First-principles data

compound & case & method & remark & piezoelectric tensor element e33 [C m⁻²] & piezoelectric tensor element e31 [C m⁻²] & piezoelectric tensor element e15 [C m⁻²] & e31,f [C m⁻²] \\
\hline
wurtzite-structure AlN with 16.7% of its cation sites occupied by Lu & (0001) film at -1% biaxial strain, one quasi-random Al40Lu8N48 cell, single domain & DFT-LDA & not checked against measurements & 1.74 & -0.77 & -0.42 & -1.52 \\